Simulation summary

1. Ce2Ir2Pb in P4/mbm: r2SCAN cerium 5d density of states at the Fermi energy per eV per cerium atom 0.46, cerium 4f density of states at the Fermi energy per eV per cerium atom 1.25, iridium 5d density of states at the Fermi energy per eV per iridium atom 0.17, lead 6s density of states at the Fermi energy per eV per lead atom 0.028, lead 6p density of states at the Fermi energy per eV per lead atom 0.37